Simulation summary

The reaction C6H18NSi2* + H2 → SiMe3(NHSiMe3) + H* at a full inhibitor layer of hexamethyldisilazane (bound by SiMe3(NHSiMe3) → Si2C6H18N* + ½ H2; 1.9 per nm²) on bare Ru(0001) surface (1.57 nm² cell, gas at 10 Pa) was studied in transition-state theory on rev-vdW-DF2//r2SCAN+rVV10 (remark: r2SCAN+rVV10 missed its lab check on layers' densities and losses; a barrierless path may exist; a higher saddle may lie on the way), where its log k$_{b}$ (base 10, backward reaction, s⁻¹) at 250 °C equals 7.2 and its log10 of the reactive sticking coefficient at 250 °C equals -4.0.

Within transition-state theory on optB88-vdW//r2SCAN+rVV10, the reaction [C4H9S]* + MoO2Cl2 → Cl* + [C4H9S]MoO2Cl* at a full inhibitor layer of butanethiol (bound by BuSH + OH* → C4H9S* + H2O; 3.8 per nm²), less one molecule per cell, on ($\bar{1}$11) facet of monoclinic HfO$_{2}$ bearing 2.3 terminal and 2.3 bridging hydroxyl (OH) groups per square nanometer (1.31 nm² cell, gas at 10 Pa) (remark: not checked against measurements; from a constrained structure, not a true saddle; in the adsorbed product the ligand only bridges to the surface; with estimated vibrations) is found to have a log k$_{b}$ (base 10, backward reaction, s⁻¹) at 400 °C of 7.6.

The reaction HfI4 → HfI3* + I* at a full inhibitor layer of aniline (bound by aniline → C6H6N* + ½ H2; 2.7 per nm²), less one molecule per cell, on bare W(110) surface (1.48 nm² cell, gas at 10 Pa) was studied in transition-state theory on optB88-vdW//r2SCAN+rVV10 (remark: not checked against measurements; other bonds change too; with estimated vibrations), where its log k$_{b}$ (base 10, backward reaction, s⁻¹) at 250 °C equals -0.2.

The reaction MoCl5 → MoCl4* + Cl* at a full inhibitor layer of diethyl disulfide (bound by Et2S2 → 2 C2H5S*; 2.8 per nm²) on clean TiN(100) surface (1.78 nm² cell, gas at 10 Pa) was studied in transition-state theory on r2SCAN+rVV10 (remark: not checked against measurements; from a constrained structure, not a true saddle; other bonds change too; the top may be a constrained point on the way into the layer; with estimated vibrations), where its log k$_{b}$ (base 10, backward reaction, s⁻¹) at 400 °C equals 4.5.

Within transition-state theory on r2SCAN+rVV10, the reaction [C7H5O2]* + HfCl4 → Cl* + [C7H5O2]HfCl3* at a full inhibitor layer of benzoic acid (bound by PhCOOH → C7H5O2* + ½ H2; 5.4 per nm²) on bare Cu(111) surface (1.48 nm² cell, gas at 10 Pa) (remark: not checked against measurements; a chelated product may be lower; an inhibitor lifts off the surface, over an unknown barrier; from a constrained structure, not a true saddle; includes a rearrangement of the surface; the top may be a constrained point on the way into the layer; with estimated vibrations) is found to have a log k$_{b}$ (base 10, backward reaction, s⁻¹) at 250 °C of -6.8.

The reaction C4H10N* → C4H9* + HN* at a full inhibitor layer of butylamine (bound by BuNH2 → C4H10N* + ½ H2; 5.9 per nm²) on bare Mo(110) surface (1.54 nm² cell) was studied in transition-state theory on rev-vdW-DF2//r2SCAN+rVV10 (remark: r2SCAN+rVV10 missed its lab check on layers' densities and losses; the products may lie far above their lowest places; the top and products are at different molecules of the layer; with estimated vibrations), where its log k$_{b}$ (base 10, backward reaction, s⁻¹) at 250 °C equals -3.4.